Simulation summary

Calculations on OsTeSe in Pmn21 with DFT-HSE06 yield a theoretical band gap of 1.15 eV. Calculations on MoVS4 in P-6m2 (under uniaxial strain of -1% in the [1-100] direction) with rev-vdW-DF2 yield a near-Fermi-level density of states (DOS, window half-width ≈ 0.2 eV) of 0.350 states/eV per atom, a spin polarization near the Fermi level of -30.13 %, a largest local spin magnetic moment μ_spin of 0.630 μB, an E_strain of 1.095 meV per atom and an axial stress under uniaxial loading (tensile positive) of -1.889 GPa.